DFT results

Compound  System  Functional  Local spin population from Voronoi analysis [electrons]
silicon  pair made of a substitutional C impurity and the N interstitial, charge 0, spin 1/2, about C1 symmetry, nucleus: Si with 1 N at 1.73 Å, 1 C at 1.91 Å and 1 Si at 2.37 Å, with the most spin  PBEsol on HSE06 geometries  0.305